Computed values

| compound | symmetry | case | theory | remark | Ir 4f XPS chemical shift vs. Ir on the Si site (q = +1) [eV] |
|---|---|---|---|---|---|
| 4H-carborundum | No. 186 | Ir interstitial (Ir_i), 4H polytype, charge +3, atom: Ir with 6 C at 2.18 to 2.21 Å and 6 Si at 2.20 to 2.69 Å, part of the defect | PBEsol ΔSCF on r2SCAN geometries | such values missed their lab check, which had only other elements; the frozen core may make Ir's shifts too large | 1.57 |